Simulation summary

NaS2 in I-42d, interstitial hydrogen atom
functional: r²SCAN with HSE06 band edges
full width at half maximum of the emission band at 300 K for electron capture at charge 0: 0.39 eV

Cu6BaGe2S8 in Pbcm, substitutional antimony on the germanium site, Wyckoff position 4c at (0.01, 0.25, 0), growth conditions giving the defect its lowest formation energy
functional: r²SCAN with HSE06 band edges
formation energy (charge +1, Fermi level at VBM): 0.10 eV
formation energy (charge 0, Fermi level at VBM): 1.13 eV
formation energy (charge -1, Fermi level at VBM): 2.23 eV

half-Heusler PtScSb in F-43m, (100) surface plane, terminated by Pt over ScSb and, on the other side, terminated by ScSb over Pt
functional: r2SCAN
averaged surface energy E_surf: 1.52 J m⁻²
mean tensile surface stress averaged over in-plane directions: 0.4 N/m

RuAsTe in P21/c, ruthenium-site vacancy
functional: HSE06
remark: further charges may be stable
(-/0) charge transition level above the VBM: 0.75 eV
(-/0) charge transition level below the CBM: 0.89 eV
(2-/-) charge transition level above the VBM: 1.04 eV
(2-/-) charge transition level below the CBM: 0.60 eV